Calculated properties

SiH2I* dissociation to SiHI* + H* on the CoSi2(110) surface exposing both Co and Si
functional: r2SCAN+rVV10//rev-vdW-DF2
remark: the same calculation in rev-vdW-DF2 missed its lab check
intrinsic activation energy of the surface step, from the adsorbed reactant: 0.04 eV

the reaction HfH(cyclo[CCHCHCHCH])* → HfH* + cyclo[CCHCHCHCH]* on Hf/N-terminated HfN(100)
functional: optB88-vdW//rev-vdW-DF2
remark: the same calculation in rev-vdW-DF2 missed its lab check; DFT didn't follow the whole path
intrinsic activation energy of the surface step, from the adsorbed reactant: 2.14 eV

the reaction (CH3)2NNH2* → CH3N(CH2)NH2* + H* on Ru(0001) precovered with 1.9 (MeCp) per nm², 1.59 nm² cell
functional: RPBE//rev-vdW-DF2
remark: the reactant is unbound in this method, so this means little
intrinsic activation energy of the surface step, from the adsorbed reactant: 0.78 eV

reaction CH3OH* → CH3* + OH* on Ir(111) precovered with 1.9 hfac per nm², 1.61 nm² cell, hfac: hexafluoroacetylacetonate
functional: r2SCAN+rVV10//rev-vdW-DF2
remark: the same calculation in rev-vdW-DF2 missed its lab check on clean surfaces' barriers
intrinsic activation energy of the surface step, from the adsorbed reactant: 2.27 eV
energy of the activated complex relative to the reactant in the gas phase: 1.04 eV

SiH2I2(ads) → SiH2I(ads) + I(ads) over I-precovered (5.2 per nm²) Ni/Si-terminated NiSi(111), 1.16 nm² surface supercell
functional: RPBE//rev-vdW-DF2
remark: it may split as it lands; the surface itself rearranges; the reactant is unbound in this method, so this means little
intrinsic activation energy of the surface step, from the adsorbed reactant: 2.38 eV

reaction Al(CH2CHCH2)(N(CH3)2)2* → Al(N(CH3)2)2* + CH2CHCH2* on Al-terminated Ni2Al3(10-11)
functional: RPBE//rev-vdW-DF2
remark: the barrier may be too low, as DFT didn't follow the whole path; the barrier may be far too high, as the path may not begin at the reactant's lowest pose
intrinsic activation energy of the surface step, from the adsorbed reactant: 0.39 eV
energy of the activated complex relative to the reactant in the gas phase: -1.06 eV

the reaction Rh(hfac)(CO)2* → Rh(CO)2* + hfac* on Rh(111) precovered with 7.6 O per nm², 1.57 nm² cell, hfac: hexafluoroacetylacetonate
functional: optB88-vdW//rev-vdW-DF2
remark: the same calculation in rev-vdW-DF2 missed its lab check on clean surfaces' barriers; the layer rearranges into a higher form than its reference, and a lower one may exist; the layer has a lower arrangement that the search missed; the barrier may be too high, as the path starts above the reactants' lowest state; the search may have missed a lower arrangement of the layer
intrinsic activation energy of the surface step, from the adsorbed reactant: 2.64 eV

elementary step CH2CH* + * → CH2C* + H* on NiAl(100) with Al termination
functional: optB88-vdW//rev-vdW-DF2
remark: the same calculation in rev-vdW-DF2 missed its lab check
intrinsic activation energy of the surface step, from the adsorbed reactant: 1.47 eV